DFT results

formula  system  theory  remark  elastic constant C11 [GPa]  elastic constant C22 [GPa]  elastic constant C33 [GPa]  elastic constant C23 [GPa]  elastic constant C13 [GPa]  elastic constant C12 [GPa]
Bi-doped polar orthorhombic Hf<sub>0.5</sub>Zr<sub>0.5</sub>O<sub>2</sub> (Pca2₁) with Bi on 12.5% of cation sites and charge-compensating vacancies on 3.12% of O sites  cell and ions relaxed to zero stress, single Hf<sub>14</sub>Zr<sub>14</sub>Bi<sub>4</sub>O<sub>62</sub> SQS cell, single-domain state, 1 along the long axis, 3 along P measured from the fluorite phase  DFT-PBEsol  not checked against measurements  283  308  310  107  91  115